When the gas-phase dissociative ionization e⁻ + C2HF → C2F + H⁺ + 2 e⁻ (parent molecule: fluoroacetylene) is calculated with ωB97M-V//ωB97X-D3(BJ), the thermochemical threshold energy at 0 K is 19.11 eV.

When the gas-phase dissociative electron attachment e⁻ + Nb(OEt) → Nb⁻ + OEt is calculated with CCSD(T)//ωB97X-D3(BJ) (remark: not checked against measurements; an atom's spin-orbit lowering may be too small; a structure keeps a stray imaginary mode), the thermochemical threshold energy at 0 K is 3.47 eV.

We ran B2GP-PLYP-D3(BJ)//ωB97X-D3(BJ) on the Cl-loss channel forming In(OH)2⁻ in DEA to gaseous InCl(OH)2 (remark: not checked against measurements) and found that its thermochemical threshold energy at 0 K is 1.29 eV.

When the gas-phase dissociative electron attachment e⁻ + WI5 → WI4 + I⁻ is calculated with CCSD(T)//ωB97X-D3(BJ) (remark: not checked against measurements), the thermochemical threshold energy at 0 K is -1.82 eV.